Computed values

Q: What does RPBE on r2SCAN+rVV10 geometries give for a shorted metal-ferroelectric-metal structure of Pca2_1 Hf<sub>0.5</sub>Zr<sub>0.5</sub>O<sub>2</sub>(001) with Mo(110) as top and bottom electrodes (8 cation planes thick, ordered alloy, bcc Mo strained to fit the film, abrupt single-domain model, polarization counted from cubic fluorite, with W in place of the metal of the electrode's first plane at its top interface, at the bottom electrode) (remark: the same calculation in r2SCAN+rVV10 missed its lab check; includes any change in the interface's bonding)?
A: The change in the electron barrier on polarization switching (pointing away from the electrode minus toward it) is -0.04 eV.

Q: What does PBEsol on r2SCAN+rVV10 geometries give for a shorted capacitor of polar (Pca21) Hf0.5Zr0.5O2 (001) between RuAl(110) electrodes (8 cation planes thick, ordered alloy, CsCl-type RuAl strained to fit the film, abrupt single-domain model, polarization counted from cubic fluorite, with 1/2 O removed and 1/2 F added for each outermost cation at its top interface, at the top electrode) (remark: the same calculation in r2SCAN+rVV10 missed its lab check; includes any change in the interface's bonding)?
A: The change in the electron barrier on polarization switching (pointing away from the electrode minus toward it) is -0.67 eV.

Task: estimate the PBEsol on r2SCAN+rVV10 geometries result for a wurtzite-type Al<sub>0.86</sub>Sc<sub>0.14</sub>N(0001) layer contacted on both sides by grounded MoSi<sub>2</sub>(110) electrodes (8 cation planes thick, ordered alloy with zigzag chains of the rarer cation, tetragonal MoSi2 strained to fit the film, abrupt single-domain model) (remark: the same calculation in r2SCAN+rVV10 missed its lab check; the electrode is strained by up to 7.5%; an electrode reconstructed; includes any change in the interface's bonding).
Answer: change in the electron barrier on polarization switching (pointing away from the electrode minus toward it) -0.24 eV

Q: What does r2SCAN+rVV10 give for a shorted Hf<sub>0.5</sub>Zr<sub>0.5</sub>O<sub>2</sub> FeCAP (Pca21 phase, (001) orientation) with CoAl(110) on both sides (film thickness 8 cation planes, chemically ordered alloy, CsCl-structured CoAl strained in-plane to match the film, atomically sharp interfaces, single-domain state, P measured from cubic fluorite) (remark: this method missed its lab check; the electrode is strained by up to 6.9%; sensitive to spin; includes any change in the interface's bonding)?
A: The change in the electron barrier on polarization switching (pointing away from the electrode minus toward it) is -1.18 eV and the effective screening length is -0.076 Å.

Q: What does r2SCAN+rVV10 give for a shorted capacitor of polar (Pca21) Hf0.5Zr0.5O2 (001) between Ti-ended TiN(111) electrodes (8 cation planes thick, ordered alloy, rock-salt TiN strained to fit the film, abrupt single-domain model, polarization counted from cubic fluorite, with Mo in place of the metal of the electrode's first plane at its top interface, at the top electrode) (remark: this method missed its lab check; includes any change in the interface's bonding)?
A: The change in the electron barrier on polarization switching (pointing away from the electrode minus toward it) is -0.58 eV and the effective screening length is -0.048 Å.

Task: estimate the RPBE on r2SCAN+rVV10 geometries result for a shorted capacitor of wurtzite Zn0.67Mg0.33O (0001) between Hf(0001) electrodes (8 cation planes thick, ordered alloy with zigzag chains of the rarer cation, hcp Hf strained to fit the film, single domain) (remark: the same calculation in r2SCAN+rVV10 missed its lab check; an interface reacted; a band edge is near the Fermi level in r2SCAN+rVV10, so carriers may spill into the film; includes any change in the interface's bonding).
Answer: change in the electron barrier on polarization switching (pointing away from the electrode minus toward it) -0.15 eV

Q: What does PBEsol on r2SCAN+rVV10 geometries give for a shorted capacitor of polar (Pca21) ZrO2 (001) between Mo(110) electrodes (8 cation planes thick, bcc Mo strained to fit the film, abrupt single-domain model, polarization counted from cubic fluorite) (remark: the same calculation in r2SCAN+rVV10 missed its lab check; includes any change in the interface's bonding)?
A: The change in the electron barrier on polarization switching (pointing away from the electrode minus toward it) is 0.02 eV.

Task: estimate the LDA on r2SCAN+rVV10 geometries result for an orthorhombic (Pca2_1) Hf<sub>0.5</sub>Zr<sub>0.5</sub>O<sub>2</sub>(001) ferroelectric capacitor with O-terminated RuO<sub>2</sub>(100) electrodes at zero bias (8 cation planes thick, ordered alloy, rutile RuO2 strained to fit the film, abrupt single-domain model, polarization counted from cubic fluorite, with 1/2 O removed and 1/2 N added for each outermost cation at its top interface, at the bottom electrode) (remark: the same calculation in r2SCAN+rVV10 missed its lab check; an electrode reconstructed; sensitive to spin; includes any change in the interface's bonding).
Answer: change in the electron barrier on polarization switching (pointing away from the electrode minus toward it) 1.69 eV

Task: estimate the PBEsol on r2SCAN+rVV10 geometries result for a shorted capacitor of polar (Pca21) Hf0.5Zr0.5O2 (001) on Ti-ended TiN(111) and under W(110) (8 cation planes thick, ordered alloy, rock-salt TiN and bcc W strained to fit the film, abrupt single-domain model, polarization counted from cubic fluorite, at the top electrode) (remark: the same calculation in r2SCAN+rVV10 missed its lab check; includes any change in the interface's bonding).
Answer: change in the electron barrier on polarization switching (pointing away from the electrode minus toward it) -0.58 eV

Task: estimate the TASK on r2SCAN+rVV10 geometries result for a shorted capacitor of polar (Pca21) Hf0.5Zr0.5O2 (111) between Ru(0001) electrodes (6 cation planes thick, ordered alloy, hcp Ru strained to fit the film, abrupt single-domain model, polarization counted from cubic fluorite, with Sc in place of all the outermost cations and 1/2 O removed for each outermost cation at its top interface, at the top electrode) (remark: the same calculation in r2SCAN+rVV10 missed its lab check; includes any change in the interface's bonding).
Answer: change in the electron barrier on polarization switching (pointing away from the electrode minus toward it) 0.05 eV

Task: estimate the PBEsol with a finer k-mesh on r2SCAN+rVV10 geometries result for an orthorhombic (Pca2_1) Hf<sub>0.5</sub>Zr<sub>0.5</sub>O<sub>2</sub>(001) ferroelectric capacitor with Ta-terminated TaN(111) electrodes at zero bias (8 cation planes thick, ordered alloy, rock-salt TaN strained to fit the film, abrupt single-domain model, polarization counted from cubic fluorite, with 1/2 H added for each outermost cation at its top interface, at the bottom electrode) (remark: the same calculation in r2SCAN+rVV10 missed its lab check; an electrode reconstructed; includes any change in the interface's bonding).
Answer: change in the electron barrier on polarization switching (pointing away from the electrode minus toward it) -0.76 eV

Q: What does r2SCAN+rVV10 give for the Mo(110)/wz-Al<sub>0.67</sub>Sc<sub>0.33</sub>N(0001)/Mo(110) heterostructure under short-circuit conditions (8 cation planes thick, ordered alloy with zigzag chains of the rarer cation, bcc Mo strained to fit the film, abrupt single-domain model, with Al in place of all the outermost cations at its top interface, at the top electrode) (remark: this method missed its lab check; includes any change in the interface's bonding)?
A: The change in the electron barrier on polarization switching (pointing away from the electrode minus toward it) is -0.37 eV and the effective screening length is -0.015 Å.

Q: What does r2SCAN+rVV10 give for a polar tetragonal (P4mm) PbZr<sub>0.5</sub>Ti<sub>0.5</sub>O<sub>3</sub>(001) slab between the (001) faces of two short-circuited rhodium electrodes (film of 17 cation planes with (Zr,Ti)O<sub>2</sub> termination, ordered alloy, fcc Rh strained to match the film, sharp interfaces with a single domain) (remark: this method missed its lab check; the electrode is strained by up to 6.0%; includes any change in the interface's bonding)?
A: The change in the electron barrier on polarization switching (pointing away from the electrode minus toward it) is 0.98 eV and the effective screening length is 0.057 Å.

Task: estimate the TASK on r2SCAN+rVV10 geometries result for a shorted capacitor of wurtzite Al0.67Sc0.33N (0001) on Ti-ended TiN(111) and under W(110) (8 cation planes thick, ordered alloy with zigzag chains of the rarer cation, rock-salt TiN and bcc W strained to fit the film, abrupt single-domain model, at the bottom electrode) (remark: the same calculation in r2SCAN+rVV10 missed its lab check; the bottom electrode is strained by up to 5.6%; includes any change in the interface's bonding).
Answer: change in the electron barrier on polarization switching (pointing away from the electrode minus toward it) -1.23 eV

Q: What does RPBE on r2SCAN+rVV10 geometries give for a shorted thin-film capacitor of wurtzite-structured ZnO(0001) with C-terminated TaC(111) as top and bottom electrodes (8 cation monolayers, single-domain state, abrupt contacts to rs-TaC strained onto the film) (remark: the same calculation in r2SCAN+rVV10 missed its lab check; carriers spilled into the film in r2SCAN+rVV10, so barriers and fields reflect a pinned band edge, not the interface; includes any change in the interface's bonding)?
A: The change in the electron barrier on polarization switching (pointing away from the electrode minus toward it) is -1.65 eV.

Q: What does PBEsol with a finer k-mesh on r2SCAN+rVV10 geometries give for the Au(001)/wz-Al<sub>0.67</sub>Sc<sub>0.33</sub>N(0001)/Au(001) heterostructure under short-circuit conditions (thickness 8 cation planes, cation-ordered alloy (zigzag chains of the less abundant cation), fcc-Au strained in plane to the ferroelectric, atomically sharp interfaces, monodomain) (remark: the same calculation in r2SCAN+rVV10 missed its lab check; includes any change in the interface's bonding)?
A: The change in the electron barrier on polarization switching (pointing away from the electrode minus toward it) is 0.55 eV.